Computed values

Calculations on the etch step (*O)3SiCl + HF(g) → (*O)2SiClF + *OH (HF breaking the Si-O back bond) on amorphous SiO2 with a surface OH density of 4.1 nm⁻² (surface Si with pre-reaction bonds to O of 1.61, 1.63 and 1.64 Å and to Cl of 2.01 Å, of which the 1.64 Å one breaks, lateral cell area 1.45 nm²) with r2SCAN+rVV10 (remark: one patch of a glass that a learned potential made; one site of one small amorphous model; the surface is metastable, as it has a lower form) yield a highest occupied level of the slab (before the step, relative to vacuum) of -7.85 eV, a lowest unoccupied level of the slab (before the step, relative to vacuum) of -1.73 eV and a change in the cell's outward dipole (at the transition state, from the surface before the step) of -0.23 e Å. With r2SCAN+rVV10, we obtain for a full inhibitor layer of acetic acid (bound by AcOH + OH* → C2H3O2* + H2O) on amorphous HfO2 with 6.7 OH/nm² (inhibitor coverage 6.7 nm⁻² (molecules), 1.19 nm² cell) (remark: one patch of a glass that a learned potential made) a highest occupied level of the slab (relative to vacuum) of -5.44 eV and a lowest unoccupied level of the slab (relative to vacuum) of -1.53 eV. Calculations on the etch step (*Si)3Si(NH2) + H2O(g) → (*Si)2Si(NH2)(OH) + *SiH (H2O breaking the Si-Si back bond) on (111)-oriented silicon in which every top surface atom carries one H atom (simulation cell of 1.15 nm²) with r2SCAN+rVV10 (remark: its k-points omit Γ, so the gap may be too wide) yield a highest occupied level of the slab (before the step, relative to vacuum) of -4.80 eV and a lowest unoccupied level of the slab (before the step, relative to vacuum) of -3.37 eV. With r2SCAN+rVV10, we obtain for the reaction N-SiH3* + NH2 → N-SiH2* + NH3 (hydrogen abstraction by a radical; following N-H* + SiH3(NiPr2) → N-SiH3* + HNiPr2; the grafted Si is bonded to one NH of the surface) on β-Si3N4(0001) terminated with 6.0 NH2 and 6.0 NH groups per nm² (in-plane supercell area of 1.50 nm²) a highest occupied level of the slab (after the step, with any gaseous product gone, relative to vacuum) of -4.30 eV, a lowest unoccupied level of the slab (after the step, with any gaseous product gone, relative to vacuum) of -2.17 eV and a change in the cell's outward dipole (after the step, with any gaseous product gone, from the surface before the step) of -0.05 e Å. Calculations on Si0.5Ge0.5(100)-(2×1), with one H on each dimer atom, after adsorbing 3.3 HF per nm² (1.23 nm² cell) with HSE06//r2SCAN+rVV10 (remark: a rebuilt layer, which a real surface needn't reach; one random arrangement of the alloy; r2SCAN+rVV10 missed its lab check on level shifts) yield a highest occupied level of the slab (relative to vacuum) of -5.70 eV and a lowest unoccupied level of the slab (relative to vacuum) of -3.69 eV. Calculations on an inhibitor layer of hexanethiol (bound by HexSH + OH* → C6H13S* + H2O) on amorphous Al2O3 with 7.2 OH/nm² (inhibitor coverage 0.9 nm⁻² (molecules), 1.11 nm² cell) with r2SCAN+rVV10 (remark: one patch of a glass that a learned potential made; the slab has a lower form) yield a highest occupied level of the slab (relative to vacuum) of -5.30 eV and a lowest unoccupied level of the slab (relative to vacuum) of -2.29 eV.